{"formula": "ordered Hf0.5Zr0.5N", "sg": "No. 150", "xc": "AM05", "remark": "doubtful: it includes the strain energy of another functional's geometry", "energy of mixing from ZrN and HfN in the P-62m structure [meV/atom]": 2.509}